Computed values

r2SCAN+rVV10 gives an adsorbed Na monomer on clean NiSi(010) (Miller indices referred to the Pnma cell with shortest edge b) (remark: the thin slab distorts; the surface is metastable, as it has a lower form) a shortest distance to an Si atom at the transition state of the lowest-barrier hop of 2.90 Å, a height above the topmost atom of the clean surface at the saddle point of the lowest-barrier hop of 2.30 Å, a Bader charge at the saddle point of the lowest-barrier hop of 0.84 e and a magnitude of the adatom's Hirshfeld spin moment at the transition state of the lowest-barrier hop of 0.00 μ_B.